First-principles data

We ran TASK on a Se vacancy with added 2 H near the interface of amorphous HfO2 on monolayer WSe2 (1.6 Å into the monolayer WSe2 from interface 1) (remark: one site in one model; shallow levels aren't counted) and found that its stable charge with the Fermi level at the VBM of monolayer WSe2 is 2 e and its stable charge with the Fermi level at the CBM of monolayer WSe2 is -1 e.

When a fully strained (unrelaxed in-plane) epitaxial Co layer on Al(110) is calculated with RPBE (remark: the same calculation in r2SCAN+rVV10 missed its lab check on wetting; two layers have merged into one denser, buckled layer; includes a change of the substrate itself; a form with a torn or sheared substrate is lower), the energy per atom to add monolayer 3 from the unstrained bulk metal is -0.32 eV and the energy to add 3 monolayers together from the unstrained bulk metal, per cell with one atom in each is 0.41 eV.

When aqueous Si(OH)2-O in the ring Si(OH)2O(Si(OH)2O) (unreacted, with the bond to be attacked shown as a dash) is calculated with ωB97M-V/SMD//B3LYP-D4, the Si-O Wiberg bond order (bond to the leaving group) is 0.66, the intrinsic atomic orbital charge on the central Si is 1.97 e, the intrinsic atomic orbital charge on the leaving O is -1.06 e, the HOMO energy is -11.492 eV and the LUMO energy (may be a diffuse state) is 0.429 eV.

When the gas-phase reaction Sn(nBu)Cl3 → SnHCl3 + C4H8 (C4H8: 1-butene) is calculated with transition-state theory on ωB97M-V//PBE0-D3(BJ) (remark: not checked against measurements), the log10 of the high-pressure rate constant in s⁻¹ (200 °C) is -18.7, the log10 of the high-pressure rate constant in s⁻¹ (300 °C) is -13.1 and the log10 of the high-pressure rate constant in s⁻¹ (400 °C) is -9.1.

We ran PBEsol on a (110) SrTiO<sub>3</sub>/CaZrO<sub>3</sub> perovskite SL (1 and 1 cation planes in turn, stress-free, space group Ccc2, pseudocubic axes a ≤ b) (remark: not checked against measurements) and found that its lattice constant a is 3.922 Å, its lattice constant b is 3.922 Å, its lattice constant c is 4.053 Å, its volume per formula unit is 62.33 Å³, its mean bond angle at the anions that join octahedra is 152.9 degrees and its largest deviation of a cell angle from 90° is 0.1 degrees.

When the gas-phase protolysis Pt(acac)2 + CH3OH → Pt(CH3O)(acac) + Hacac (Hacac: acetylacetone (enol), acac: acetylacetonate) is calculated with ωB97X-D3(BJ), the Pt-O distance (new bond in the first product) is 1.91 Å, the Pt-O Mayer bond order (new bond in the first product) is 0.92, the Hirshfeld charge on the Pt in the first product is 0.39 e, the H-O distance (new bond in the second product) is 1.01 Å and the H-O Mayer bond order (new bond in the second product) is 0.86.

When the gas-phase reaction SbH2Et → SbH2 + Et is calculated with ωB97M(2)//PBE0-D3(BJ), the bond dissociation enthalpy at 298 K is 231.6 kJ/mol.

We ran scalar-relativistic r2SCAN on a free pair of neutral scandium and cobalt atoms (lowest state found, φ defined by V(r) = (Z_1Z_2e²/4πε_0r)φ(r)) (remark: not checked against measurements) and found that its screening function (0.2 Å apart) is 0.259, its screening function (0.25 Å apart) is 0.199, its screening function (0.3 Å apart) is 0.153, its screening function (0.35 Å apart) is 0.120, its screening function (0.4 Å apart) is 0.0960 and its screening function (0.45 Å apart) is 0.0788.

When atomic N adsorbed on bare rutile TiO2(110) (coverage 0.87 per nm², reacted: NO (with O from the surface, on Ti)) is calculated with rev-vdW-DF2//r2SCAN+rVV10 (remark: not checked against measurements; depends on the slab's thickness; other products may be lower), the reactive adsorption energy from the gas (negative if exothermic) is -1.82 eV.

When interstitial carbon (C<sub>i</sub>) in zinc-blende SiC (3C polytype, charge +1, spin 1/2, about D2 symmetry, nucleus: C with 1 C at 1.31 Å and 2 Si at 1.83 Å, part of the defect and with the most spin, mean of 2 alike) is calculated with PBEsol on HSE06 geometries, the isotropic ¹³C hyperfine coupling a is 11.0 MHz, the axial ¹³C hyperfine coupling b (A∥ = a + 2b) is 33.6 MHz and the net spin on the atom (in its Voronoi cell) is 0.317 electrons.

We ran transition-state theory on ωB97M-V//r2SCAN+rVV10 on RuO4 adsorbed on methylated amorphous SiO2 (a model of SiOCH), with 2.8 Si-CH3 and 1.4 OH per nm² (1.45 nm² cell) (remark: not checked against measurements; a lower, reacted state exists; one patch of a glass that a learned potential made; the slab may have a lower form) and found that its Arrhenius activation energy of molecular desorption (250 °C) is 0.47 eV, its log10 of the rate constant of molecular desorption in s⁻¹ (150 °C) is 9.8, its log10 of the rate constant of molecular desorption in s⁻¹ (250 °C) is 10.9, its log10 of the rate constant of molecular desorption in s⁻¹ (350 °C) is 11.6 and its log10 of the rate constant of molecular desorption in s⁻¹ (450 °C) is 12.1.

When acetic acid adsorbed on bare cubic TaN(100), distorted (coverage 0.65 per nm², reacted: split into C2H3O (on Ta) and OH (on Ta), 1 C-O bond opened) is calculated with rev-vdW-DF2 (remark: the same calculation in r2SCAN+rVV10 missed its lab check; the thin slab distorts; the surface is metastable, as it has a lower form; other products may be lower), the reactive adsorption energy from the gas (negative if exothermic) is -2.84 eV.

We ran RPBE//r2SCAN+rVV10 on the etch step *Hf + *OH + HF(g) + NH3(g) → *Hf-F + H2O(g) + NH3(g) (HF turning OH into H2O, with NH3 as the proton's relay) on hydroxylated monoclinic HfO<sub>2</sub>(-111) with terminal OH, bridging OH and H<sub>2</sub>O densities of 2.3, 2.3 and 2.3 nm⁻², respectively (1.31 nm² surface cell) (remark: not checked against measurements) and found that its co-adsorption energy of both molecules before reaction (negative if bound) is -1.05 eV, its reaction energy (from the separated reactants to the separated products) is -0.44 eV and its reaction energy (from the separated reactants to the separated products, at the best site found) is -0.57 eV.

We ran PBEsol on r2SCAN geometries on Y_Ga at the (0001) I2 stacking fault in Ga1 N1 (P6<sub>3</sub>mc, hexagonal) (defect charge of 0) (remark: not checked against measurements) and found that its segregation energy (on the site nearest the fault plane, negative if bound) is 0.153 eV and its segregation energy (on the lowest site near the fault, negative if bound) is 0.012 eV.

We ran PBE0-D3(BJ) on r2SCAN+rVV10 geometries on one CO2 molecule in SiO<sub>2</sub> (amorphous, Si:OH = 6:1, model formula Si<sub>36</sub>O<sub>75</sub>H<sub>6</sub>) (energetically preferred site in one glass model, centered 3.02 Å from the nearest atom of the unperturbed network, closest approach O–O at 2.99 Å) (remark: not checked against measurements; the glass is a bond-switching model) and found that its solution energy (from the free gas, negative if bound) is -0.46 eV.

We ran r2SCAN on a titanium dopant on a lanthanum site (Ti<sub>La</sub>) in A-type La<sub>2</sub>O<sub>3</sub> (ground-state structure at each charge state q) (remark: one charge would lose its carrier to a band; not checked against measurements) and found that its transition level above valence band (+2/+1) is -0.07 eV, its pressure coefficient of the transition level's height above the valence band (+2/+1) is -13 meV/GPa and its pressure coefficient of the transition level's depth below the conduction band (+2/+1) is 15 meV/GPa.

We ran LDA on wurtzite AlN with Be on 16.7% of the cation sites and Sn on 16.7% of the cation sites (stress-free, one quasi-random Al32Be8Sn8N48 cell, single domain) (remark: the same calculation in r2SCAN+rVV10 missed its lab check) and found that its piezoelectric constant d33 is 6.3 pm/V, its piezoelectric constant d31 is -2.7 pm/V, its piezoelectric constant d15 is -3.6 pm/V and its piezoelectric constant d33,f of a clamped film (along c) is 4.59 pm/V.

We ran ωB97X-D3(BJ) on the gas-phase protolysis IrCp(CO)2 + CH3OH → Ir(CH3O)(CO)2 + CpH and found that its reaction entropy at 298 K and 1 bar is 21.2 J/(mol K) and its zero-point contribution to the reaction enthalpy is -3.1 kJ/mol.

We ran r2SCAN on an As dangling bond (backed by one As, one Ga and one In) with added F near the interface of Al2O3 on As-terminated In0.5Ga0.5As(001) (In<sub>0.5</sub>Ga<sub>0.5</sub>As side of interface 2 with Al<sub>2</sub>O<sub>3</sub> (lower In<sub>0.5</sub>Ga<sub>0.5</sub>As(001) face, As-terminated), distance 1.3 Å) (remark: one site in one model; one charge is only metastable; a lower structure may be missing; the passivant doesn't stay bonded at the defect; the defect moves or rebonds away from this site; a nearby site is lower; a lower state of another sort isn't counted; the same calculation in HSE06 missed its lab check) and found that its transition level above valence band of In0.5Ga0.5As (0/-1) is -0.57 eV.

When interstitial Al in alpha-Si3N4 (P31c) is calculated with r2SCAN (remark: the guest may have taken a host atom's site), the distance from the Al atom to its nearest neighbour, N (charge +1) is 1.80 Å, the distance from the Al atom to its nearest neighbour, N (charge 0) is 1.81 Å and the distance from the Al atom to its nearest neighbour, N (charge -1) is 1.81 Å.

When ZrW2 (Fd-3m) is calculated with r2SCAN + Boltzmann transport with electron-phonon scattering (remark: this method missed its lab check), the phonon-limited resistivity at 295 K is 11.2 μΩ cm and the electron mean free path at 295 K, as ρλ over the phonon-limited resistivity is 14.0 nm.

We ran RPBE//rev-vdW-DF2 on the reaction Co(CH3CH(CH3)NCHCNCH(CH3)CH3)(iPr-dad)* → Co(iPr-dad)* + CH3CH(CH3)NCHCNCH(CH3)CH3* on Si-terminated CoSi2(111) (iPr-dad: 1,4-diisopropyl-1,4-diazabutadiene) (remark: close to its periodic image, so may depend on the cell's size; the barrier may be too low, as DFT didn't follow the whole path; the barrier may be far too high, as the path may not begin at the reactant's lowest pose; DFT didn't follow the whole path) and found that its activation barrier from the adsorbed reactant is 0.86 eV.

When Na1 Pd3 Si2 (Imm2, orthorhombic) (relaxed using the r2SCAN functional, c the shortest axis and b the longest) is calculated with HSE06 + Boltzmann transport with a constant mean free path (remark: not checked against measurements), the transverse orbital magnetoresistance Δρ/ρ (averaged over three axes, with field times mean free path at 100 T nm) is 1.7 %, the transverse orbital magnetoresistance Δρ/ρ (averaged over three axes, with field times mean free path at 1000 T nm) is 56 %, the longitudinal orbital magnetoresistance Δρ/ρ (averaged over three axes, with field times mean free path at 100 T nm) is 0.58 % and the longitudinal orbital magnetoresistance Δρ/ρ (averaged over three axes, with field times mean free path at 1000 T nm) is 11 %.

When an O atom (bonded to 4 In; 2.89 Å from the defect) at an O vacancy (charge 0; the missing O was bonded to 4 In; nearest metals In at 1.6 Å, In at 1.8 Å, In at 2.4 Å, In at 2.5 Å and In at 3.7 Å) in amorphous In<sub>2</sub>O<sub>3</sub> (a-In<sub>2</sub>O<sub>3</sub>) is calculated with r2SCAN (remark: such values missed their lab check; a learned potential made the glass), the quadrupole coupling C_Q of ¹⁷O is 3.11 MHz and the field-gradient asymmetry η is 0.75.